Simulation summary

With r²SCAN, we obtain for a tantalum-on-niobium substitution in TiNb₂Sn (P4₂/mmc) (substitution level 1/16) a density of states within about 0.4 eV of the Fermi level of 1.170 states/eV per atom.
Calculations on W substituting for In in rock-salt InP (Fm-3m) (12.5% W) with r²SCAN+SOC yield a density of states within about 0.4 eV of the Fermi level of 0.408 states/eV per atom.
Calculations on ZrNbTi₆Si₈ (P2/m) with PBEsol yield a density of states within about 0.4 eV of the Fermi level of 0.599 states/eV per atom.
Calculations on a germanium-on-platinum substitution (site 1 of 2) in D0c Pt₃Al (substitution level 1/24) with HSE06 yield a density of states within about 0.4 eV of the Fermi level of 0.369 states/eV per atom.